DFT results

PBEsol run on MnZrO₃ [R3̄, rhombohedral], uniaxially strained by -1.6% along [11̄00] (remark: doubtful) finished: mh* (harmonic average over directions) = 5.046 m₀
PBE run on In2GaAlO6 [Cm], +1.6% uniaxial strain along [010], other dimensions held (remark: doubtful) finished: mh* (harmonic average over directions) = 4.707 m₀
LAK run on Na₂SnMoO₆ [R3̄, rhombohedral] finished: mh* (harmonic average over directions) = 3.091 m₀
revPBE run on ilmenite-type MgGeO₃ (remark: doubtful) finished: mh* (harmonic average over directions) = 2.190 m₀